crystal, space group, case, theory, remark, result
bixbyite In2O3, Ia-3, "Sb on In's site, charge +2, on the In site with 6 O at 2.18 Å, atom: O with 1 Sb at 2.01 Å and 3 In at 2.22 to 2.33 Å, 2.0 Å from the defect", r2SCAN, -, net Bader charge on O in the ground state -1.28 e; change in O Bader charge relative to the perfect crystal 0.01 e
indium gallium zinc oxide, R3m, "Mn(Zn) defect, ordered approximant, q = +3 defect with 2 unpaired e⁻", PBEsol (partly with r2SCAN force constants) + T-matrix, "not checked against measurements; the defect's scattering is probably a little low; a charged defect's resonance can depend on the cell's size; leaves out scattering by the defect's spin or reorientation; the real, disordered material conducts heat much less well", "f_res,min from the phonon scattering phase shifts, sharp or broad resonance 2.1 THz"
"slab model of the tetragonal HfO2 (101) surface (P42/nmc, free-standing, 5 cation layers)", -, "Miller indices referred to a 3.6 × 3.6 × 5.2 Å cell, 3 H2O adsorbed per 45 Å² surface cell on each side", PBEsol on r2SCAN+rVV10 geometries, the same calculation in r2SCAN+rVV10 missed its lab check; the bare film is only metastable; it may have no barrier to the lower form; only metastable, "mean H2O uptake energy per molecule, relative to the adsorbate-free film (negative if downhill) -1.234 eV"
intermediate formed when WBr5 undergoes gas-phase ligand exchange with AlI3 to yield WBr4I and AlBrI2, -, "doublet, old and new bonds both present", PW6B95-D3(BJ)//ωB97X-D3(BJ), not checked against measurements; strong spin-orbit coupling is left out, ΔH_298 with respect to the isolated reactants -109.2 kJ/mol